First-principles data

At the harmonic transition-state theory on rev-vdW-DF2 level, the reaction Ru(Me-amd)2(CO)2* + O* → Ru(Me-amd)2(CO)* + CO2* on Ru(10-15) precovered with 5.9 O per nm² (1.69 nm² cell, Me-amd: N,N'-dimethylacetamidinate) (remark: this method missed its lab check on clean surfaces' barriers; the layer rearranges into a higher form than its reference, and a lower one may exist; the search may have missed a lower arrangement of the layer; the barrier may be too low, as DFT didn't follow the whole path; DFT didn't follow the whole path; may be too fast, as any rise to the separated fragments isn't counted) shows a lg(kf/s⁻¹) at 200 °C, site-normalised, unit coverages of -4.9, a lg(kf/s⁻¹) at 300 °C, site-normalised, unit coverages of -1.9 and a lg(kf/s⁻¹) at 400 °C, site-normalised, unit coverages of 0.3.